Q: What does LDA give for RbIn4I5 (rubidium indium iodide) (I4/m) (biaxial ε_∥ = +0.75%, (001) plane)?
A: The E_strain is 0.718 meV atom⁻¹ and the direction-averaged in-plane stress σ_ip (positive for tension) is 0.400 GPa.

Q: What does GLLB-SC give for Cd4Zn2Te5Se (Cm)?
A: The m_h* (harmonic average over directions) is 0.242 m0.

Q: What does HISS give for Ga4NP2Sb (P3m1) (+1% uniaxial deformation along [1-100])?
A: The theoretical bandgap is 0.0 eV.

Task: estimate the PBEsol result for intermetallic Pt2CuLi (Pmmm).
Answer: volume 13 Å3/atom